r²SCAN run on PtRhZn2 [Fm-3m] finished: reflectance dip wavelength = 430 nm, reflectivity at the bottom of the spectral dip = 45 %
r²SCAN run on AlAu4YZn2 [R-3m] finished: reflectance dip wavelength = 580 nm, reflectivity at the bottom of the spectral dip = 63 %
r²SCAN run on Ag6GaIn5 [Immm] finished: reflectance dip wavelength = 550 nm, reflectivity at the bottom of the spectral dip = 71 %
r²SCAN run on BIr6Y2 [Fm-3m] finished: reflectance dip wavelength = 540 nm, reflectivity at the bottom of the spectral dip = 45 %
r²SCAN run on La3Mg2Sc [P4/mmm] finished: reflectance dip wavelength = 510 nm, reflectivity at the bottom of the spectral dip = 54 %
r²SCAN+rVV10 run on PrTe2Se [Cmcm] finished: reflectance dip wavelength = 410 nm, reflectivity at the bottom of the spectral dip = 23 %
r²SCAN run on BaGa3Zn [I4mm] finished: reflectance dip wavelength = 470 nm, reflectivity at the bottom of the spectral dip = 54 %
r²SCAN+U run on NdNiO3 [Pnma] finished: reflectance dip wavelength = 480 nm, reflectivity at the bottom of the spectral dip = 11 %
r²SCAN run on ORhSbY [P4/nmm] finished: reflectance dip wavelength = 410 nm, reflectivity at the bottom of the spectral dip = 34 %
r²SCAN run on AgGeLi4 [Cmcm] finished: reflectance dip wavelength = 410 nm, reflectivity at the bottom of the spectral dip = 44 %
r²SCAN run on MnNiPtTa [Pmmm] finished: reflectance dip wavelength = 610 nm, reflectivity at the bottom of the spectral dip = 56 %
r²SCAN run on Pd4Zn2InSn [P4/mmm] finished: reflectance dip wavelength = 500 nm, reflectivity at the bottom of the spectral dip = 30 %
r²SCAN run on NbPdPt [Pmmm] finished: reflectance dip wavelength = 480 nm, reflectivity at the bottom of the spectral dip = 53 %
r²SCAN run on La2Rh4ZnGa3 [P-4m2] finished: reflectance dip wavelength = 650 nm, reflectivity at the bottom of the spectral dip = 53 %
r²SCAN run on Mg4ZnGa3 [P4/mmm] finished: reflectance dip wavelength = 510 nm, reflectivity at the bottom of the spectral dip = 48 %
r²SCAN run on AgAu4Ba [F-43m] finished: reflectance dip wavelength = 490 nm, reflectivity at the bottom of the spectral dip = 45 %